Computed values

With PBE+D3(BJ), we obtain for GeSSe (space group P-3m1) a mean atomic volume of 20.7 Å³/atom.

With SCAN, we obtain for Ca3Zr3Sn2C2 (space group P-4m2) (+0.5% biaxial strain in the (100) plane) an average DOS within approximately ±0.2 eV of the Fermi level of 0.492 states/eV per atom.

With DFT (PBEsol), we obtain for Al4PAs2Sb (space group Pm) a heat of formation of -0.35 eV atom⁻¹.

With DFT (PBE), we obtain for NiCo₃Si₈ (space group Cmmm) (+3% uniaxial strain along [100]) an average DOS within approximately ±0.4 eV of the Fermi level of 0.280 states/eV per atom, a strain energy of 7.260 meV/atom and a tension-positive uniaxial stress of 6.119 GPa.

With PBE+D3(BJ), we obtain for ZrHf₂Se₄Te₂ (space group C2/m) (+4.5% biaxial strain in the (100) plane) a distance from Se to its farthest first-shell neighbor of 2.725 Å and a perpendicular strain ε_⊥ along the (100) normal of -1.657 %.

With DFT-LDA, we obtain for GeMoO₅ (space group Pmn2₁) an average DOS within approximately ±0.4 eV of the Fermi level of 0.157 states/eV per atom.

Calculations on BiSbO₂Te₂ (space group Cmmm) (at 4.5 GPa) with PBE+D4 yield an average DOS within approximately ±0.2 eV of the Fermi level of 0.332 states/eV per atom.

Calculations on wurtzite BeSe (+1.5% biaxial strain in the (0001) plane) with DFT (r2SCAN) yield a calculated minimum direct band gap of 4.354 eV. Measurements on unstrained BeSe (zincblende, F-43m) find a smallest direct gap of 5.5 eV (direct gap at zone centre).